Calculated properties

Task: estimate the r²SCAN result for Ca2CuZn2AsP2 in #186.
Answer: density 4.44 g/cm3, energy above the convex hull of competing phases 3 meV/atom and energy of cohesion 3.47 eV/atom

Q: What does r²SCAN give for the (010) face of Na8Al4Ta3NbO20 in #11?
A: The specific surface energy is 0.99 J/m².

Q: What does r²SCAN+rVV10 give for the (114) face of ordered Ge0.5Si0.5S2 in #115?
A: The specific surface energy is 0.47 J/m².

Task: estimate the HSE06 result for HgGa2Si6Se2 in #166 (carriers: electrons).
Answer: minimum direct CB1–CB2 splitting near the CBM (HSE06, up to 5 eV) 0.05 eV

Task: estimate the r²SCAN result for the (210) face of LuTiTaO6 in #33.
Answer: specific surface energy 1.14 J/m²

Q: What does HSE06, without spin-orbit coupling give for calcia (CaO) in #194 (wavelength: 193, thickness: 2000, diameter: 50, bias: 3, gap: HSE06, bands: semilocal)?
A: The calculated absorber energy bandgap (Eg) in the photodiode is 4.57 eV.

Q: What does r²SCAN give for the (01-11) surface of Sc2O2S in P-3m1?
A: The specific surface energy is 0.78 J/m².

Task: estimate the r²SCAN result for SmYbHf2Si8C3N11 in #1.
Answer: ΔHf -1.26 eV/atom

Q: What does r²SCAN give for the (20-1) face of V3W6Mo2 in #12?
A: The work function is 4.06 eV.

Q: What does PET-OMATPES, in a cluster expansion on structures that the potential relaxed and DFT didn't give for Ni2GaAl2 in #156 (pair: Al Ga)?
A: The ordering energy from an MLIP-based cluster expansion is 7 meV/atom.

Task: estimate the HSE06 result for Rb4KTlCd2Ga2Se8 in #7.
Answer: ΔHf -1.03 eV/atom

Task: estimate the r²SCAN result for the (0001) surface of Th2Pa2O9 in P-3m1.
Answer: specific surface energy 0.86 J/m²

Task: estimate the r²SCAN result for HfTa9Nb2C6 in #157.
Answer: density 13.58 g/cm3, energy above the convex hull of competing phases 15 meV/atom, energy of cohesion 8.26 eV/atom and DOS at the Fermi level 0.18 per eV per atom

Task: estimate the HSE06+D3 result for NbReS4 in Pmma (temperature: 300).
Answer: maximum directional lattice thermal conductivity κ_lat at T = 300 K (BTE with HSE06 force constants) 106.08 W/mK, average lattice thermal conductivity without isotope scattering at 300 K from the Boltzmann transport equation using HSE06 65.75 W/mK, 4ph share of the total scattering rate of heat-carrying phonons at 300 K (HSE06 phonon BTE) 2.9 %, phonon mean free path at 50% cumulative lattice thermal conductivity at 300 K (BTE, HSE06) 180.4 nm, BTE-calculated a-axis lattice thermal conductivity κL at T = 300 K at the HSE06 level 7.16 W/mK and HSE06 phonon thermal conductivity in the b direction at 300 K from Boltzmann transport theory 106.08 W/mK

Task: estimate the r²SCAN, for one domain at 0 K result for Ba7HfTi6O21 in #146.
Answer: unsigned longitudinal piezoelectric modulus d in the c direction 12.6 pC/N

Task: estimate the r²SCAN+U result for Ir2WO6 in #162.
Answer: shear modulus 107 GPa and Young's modulus of elasticity 286 GPa